Computed values

| compound | system | functional | remark | enthalpy of mixing from the two-dimensional end members InSb3Se3Te3 and InSb3Se3S3 of the same structure type [meV per atom] |
|---|---|---|---|---|
| In2Sb6Se6Te5S | sheet | PET-OMAD-S (machine-learned potential) | - | 13.14 |
| In2Sb6Se6TeS5 | ultrathin sheet | rev-vdW-DF2 | doubtful: it includes the strain energy of another functional's geometry | 20.17 |